Calculated properties

rev-vdW-DF2 run on OH-terminated α-cristobalite SiO₂(101) with 4.9 single Si-OH groups per nm², band of the Si-O stretch of OH bonded to Si (mixed with the bend of OH bonded to Si; motion of the slab's own bonds; the higher in wavenumber of 2 such; 4 modes per cell), in-plane cell area of 1.6 nm² (remark: such values missed their lab check in r2SCAN+rVV10) finished: harmonic freq. (intensity-weighted avg.) = 936 cm⁻¹